Simulation summary

Q: What does r2SCAN give for Bi2AuSm in P4/nmm, no. 129?
A: The mean screening shift of Au 4f7/2 is 0.18 eV.

Task: estimate the r2SCAN result for AuScSb2 in P-3m1, no. 164 (element: Au).
Answer: mean screening shift of Au 4f7/2 -0.23 eV